DFT results

Calculations on a C atom (bonded to 1 H at 1.09 Å and 3 Si at 1.99 to 2.01 Å; 0.5 Å into the amorphous SiO2 from the interface at the Si face (0001) of 4H-SiC) in a stack of SiO2/4H-SiC (polar faces) with HSE06 hybrid DFT (remark: one small model of the interface) yield a ground-state intrinsic atomic orbital charge q_IAO of C of -0.78 e.